orthorhombic Mg3BaO4 (Cmmm) was studied in DD-r2SCANH, where its calculated bandgap equals 4.88 eV.
monoclinic Lu2Cu2STe3 (C2) was studied in DFT (r2SCAN) (remark: without LO-TO splitting), where its top zone-centre optical mode equals 362 cm^-1.
Within DFT-PBEsol, MgLaPd2Si (I-4m2) (remark: without LO-TO splitting) is found to have a top zone-centre optical mode of 307 cm^-1.
Within optB88-vdW, hexagonal Al2CuRhTi2 (P-6m2) is found to have a volume of 14.8 A^3/atom.
monoclinic SrOCl (C2/m) was studied in HSE06+D3, where its calculated lowest direct bandgap equals 4.952 eV.
Within DFT-PBEsol, Sc2GeSe4 (C2/m) is found to have a volume of 23.6 A^3/atom.
tetragonal Ir2Mo5Nb (P-4m2) was studied in DFT (r2SCAN), where its volume equals 15.6 A^3/atom.
CaNi2InZn2 (P-3m1) was studied in DFT (LDA), where its K0 equals 81 GPa.
monoclinic GaAlIn2Te3Se (Cm) was studied in PET-MAD-S 1.6 (machine-learned potential), where its formation energy per atom equals -0.48 eV atom⁻¹.
Within DFT-PBEsol, tetragonal RuNb2 (I4/mmm) is found to have a ΘD (elastic) of 339.7 K.
monoclinic AlGa3P2As2 (Cm) was studied in evGW0@r2SCAN, where its calculated bandgap equals 2.21 eV.
Within DFT-PBEsol, tetragonal Pt2Mg2Ca (I4/mmm) is found to have a ρ0λ within the basal plane of 21.88 10⁻¹⁶ Ω m², a ρλ figure of merit for c-axis transport of 8.661 10⁻¹⁶ Ω m², a ν (Hill average) of 0.353, a longitudinal wave velocity of the polycrystalline aggregate of 3.818 km s⁻¹, a vt (polycrystal) of 1.819 km s⁻¹ and a ΘD (elastic) of 223.7 K.
Within hybrid DFT (HSE06), CuInSn (F-43m) is found to have a calculated bandgap of 0.00 eV.
Within hybrid DFT (HSE06), AuCrS2 (R-3m) (-1% biaxial strain in the (10-10) plane) is found to have a lattice strain perpendicular to the (10-10) planes of 0.943 %.
orthorhombic Ge5S3Se2 (Immm) was studied in MACE-MPA-0 (machine-learned potential), where its formation energy per atom equals -0.20 eV atom⁻¹.
Within hybrid DFT (HSE06), tetragonal CrMoN (P4/nmm) is found to have a K0 of 342 GPa.
Within WC, cubic GaPd2Mg (Fm-3m) is found to have a calculated bandgap of 0.00 eV.
Within WC+SOC, rhombohedral ScKTe2 (R-3m) is found to have a hole effective mass mh* harmonically averaged over directions of 0.224 m₀.
trigonal GaAl2PBi2 (P3m1) was studied in PET-OMAD-S (machine-learned potential) (remark: without LO-TO splitting), where its top zone-centre optical mode equals 398 cm^-1.
Within DFT (r2SCAN), Cu2ZnCl4 (I-42m) is found to have a calculated bandgap of 1.72 eV.
cubic Pt4AlTa (F-43m) was studied in hybrid DFT (HSE06), where its lowest zone-center optical phonon frequency (negative if imaginary) equals -110.8 cm^-1.
Within MACE-MPA-0 (machine-learned potential), rhombohedral BiFeLa3 (R3m) (biaxially strained by +2% in the (0001) plane, cell otherwise fixed) is found to have a lowest zone-center optical phonon frequency (negative if imaginary) of 26.92 cm^-1.
tetragonal Au2Mn (I4/mmm) was studied in TM, where its formation energy per atom equals -0.11 eV atom⁻¹.
rhombohedral Zn4Hg3Se7 (R3) was studied in DFT-PBEsol, where its formation energy per atom equals -0.46 eV atom⁻¹.